Simulation summary

Ni7SiAl8 (Fd-3m), far pair; GGA-PBEsol; average DOS within approximately ±0.4 eV of the Fermi level: 0.341 states/eV per atom; pair interaction energy E$_{int}$ (negative values indicate attraction): 0.375 eV
monoclinic NaLiTiCrSe$_{4}$ (P2/m); GGA-PBEsol; average DOS within approximately ±0.4 eV of the Fermi level: 0.441 states/eV per atom; spin polarisation of the electronic states near the Fermi level: 60.33 %; highest spin moment of any atom: 2.839 μ_B
rhombohedral Al$_{4}$Zr$_{2}$C$_{5}$ (R$\bar{3}$m); AM05; average DOS within approximately ±0.4 eV of the Fermi level: 0.172 states/eV per atom
rhombohedral Sc$_{2}$Co$_{3}$Ga (R$\bar{3}$m), Er-on-Sc substitution ($\mathrm{Er_{Sc}}$), 1 in every 8 substituted; GGA-PBEsol (remark: doubtful); average DOS within approximately ±0.4 eV of the Fermi level: 1.329 states/eV per atom; spin polarisation of the electronic states near the Fermi level: -26.30 %; total magnetic moment per cell: 4.961 μ_B
hexagonal LaInAl (P$\bar{6}$m2); GGA-PBEsol; average DOS within approximately ±0.4 eV of the Fermi level: 0.567 states/eV per atom
ScPd7P2 (I4/mmm), neutral Pd vacancy (4-fold site), 30-atom cell; r²SCAN; average DOS within approximately ±0.4 eV of the Fermi level: 0.369 states/eV per atom
orthorhombic Ti$_{2}$Zn$_{5}$Sn (Pbam), Ag-on-Zn substitution ($\mathrm{Ag_{Zn}}$) (site 3 of 3), 1 in every 20 substituted; r²SCAN; average DOS within approximately ±0.4 eV of the Fermi level: 0.437 states/eV per atom
tetragonal Sr$_{2}$Au (I4/mcm), neutral vacancy on the Au sublattice ($\mathrm{V_{Au}}$), supercell size: 24 atoms; HSE12s; average DOS within approximately ±0.4 eV of the Fermi level: 0.695 states/eV per atom
monoclinic Ti$_{2}$Nb$_{4}$N$_{3}$ (Cm), Hf-on-Nb substitution ($\mathrm{Hf_{Nb}}$) (site 3 of 3), 1 in every 12 substituted; HSE; average DOS within approximately ±0.4 eV of the Fermi level: 0.295 states/eV per atom
V5Se4 (I4/m), Cd substituting for V (7-fold site), 1 in 15; GGA-PBEsol; average DOS within approximately ±0.4 eV of the Fermi level: 0.739 states/eV per atom
rhombohedral Hf$_{8}$Al$_{3}$GaN$_{4}$ (R$\bar{3}$m); SCAN+rVV10; average DOS within approximately ±0.4 eV of the Fermi level: 0.327 states/eV per atom
monoclinic Bi$_{2}$Sb$_{3}$GaTe$_{9}$ (Cm); LDA; average DOS within approximately ±0.4 eV of the Fermi level: 0.201 states/eV per atom